First-principles data

Zr₃SeS (Cmcm); GGA-PBEsol; G_VRH: 55.91 GPa; Young's modulus (Voigt–Reuss–Hill average): 138.7 GPa; Γ-point frequency of the computational cell's topmost phonon branch: 293.5 1/cm; energy of mixing ΔE_mix (reference states: Zr₃Se₂ and Zr₃S₂, both in space group I4/mmm): 16.20 meV per atom; Poisson's ratio ν_H in the Hill approximation: 0.240; longitudinal sound speed in the polycrystalline material: 5.035 km s⁻¹
Mg3Zn3S5Se (Cm); PET-OMat-S (machine-learned potential); G_VRH: 24.15 GPa; Young's modulus (Voigt–Reuss–Hill average): 63.75 GPa; Poisson's ratio ν_H in the Hill approximation: 0.320; longitudinal sound speed in the polycrystalline material: 5.368 km s⁻¹; shear sound speed (polycrystalline): 2.762 km s⁻¹; Θ_D (elastic): 327.5 K
Hf₃Co₂NiSi₃ (P3m1); SevenNet-l3i5 (machine-learned potential); G_VRH: 32.52 GPa; Young's modulus (Voigt–Reuss–Hill average): 90.82 GPa; stiffness matrix element C11: 180.6 GPa; stiffness matrix element C12: 130.3 GPa; stiffness matrix element C13: 131.4 GPa; stiffness matrix element C33: 166.1 GPa
MgAl₂SeS₃ (Cm); PET-OMat-S+D3(BJ) (machine-learned potential); G_VRH: 21.42 GPa; Young's modulus (Voigt–Reuss–Hill average): 55.56 GPa; Γ-point frequency of the computational cell's topmost phonon branch: 475.2 1/cm; energy of mixing ΔE_mix (reference states: MgAl₂Se₄ and MgAl₂S₄, both in space group I-42m): 3.704 meV per atom; Poisson's ratio ν_H in the Hill approximation: 0.297; longitudinal sound speed in the polycrystalline material: 5.202 km s⁻¹